* α-gallium(III) nitride, pair made of Mn substituting for Ga and O substituting for N (Mn<sub>Ga</sub>–O<sub>N</sub>), charge +1, spin 2, about Cs symmetry, nucleus: N with 1 Mn at 1.93 Å and 3 Ga at 1.97 to 1.98 Å, 1.93 Å from the atom with the most spin: DD-PBE0 on HSE06 geometries a<sub>iso</sub>(¹⁴N) -2.83 MHz, ¹⁴N anisotropic hyperfine constant b (A∥ = a + 2b) -1.53 MHz, ¹⁴N quadrupole coupling constant e²qQ/h 0.98 MHz, spin density integrated over the atom's Voronoi cell -0.060 electrons
* wurtzite aluminium nitride, Os substituting for Al (Os<sub>Al</sub>), charge +3, spin 1, about C3v symmetry, nucleus: N with 4 Al at 1.87 to 1.98 Å, 2.91 Å from the atom with the most spin: DD-PBE0 on HSE06 geometries a<sub>iso</sub>(¹⁴N) -1.03 MHz, ¹⁴N anisotropic hyperfine constant b (A∥ = a + 2b) 0.00 MHz, ¹⁴N quadrupole coupling constant e²qQ/h 0.68 MHz, spin density integrated over the atom's Voronoi cell -0.008 electrons
* c-boron nitride, pair made of S substituting for N and a vacancy on the B sublattice (S<sub>N</sub>–V<sub>B</sub>), charge +1, spin 1/2, about Cs symmetry, nucleus: N with 3 B at 1.53 to 1.55 Å, with the most spin, mean of 2 alike: DD-PBE0 on HSE06 geometries (remark: may be spin-contaminated) a<sub>iso</sub>(¹⁴N) 45.0 MHz, ¹⁴N anisotropic hyperfine constant b (A∥ = a + 2b) 32.6 MHz, ¹⁴N quadrupole coupling constant e²qQ/h 2.73 MHz, spin density integrated over the atom's Voronoi cell 0.595 electrons